Simulation summary

Ni3O4Zn [Pm-3n, No. 223] by PBE => incompressibility 197 GPa
ordered ZnS0.5Se0.5 [P-4m2, No. 115] by SevenNet-l3i5 (machine-learned potential) => energy relative to the P3m1 phase -4.77 meV per atom
CoCu [P3m1, No. 156] by PBE => density 8.897 g/cm^3, average nearest-neighbor distance ⟨d_NN⟩ 2.468 Å
InGa2Al2N5 [R3m], -1.5% uniaxial strain along [1-100] by PBEsol => volume per atom 11.7 A^3/atom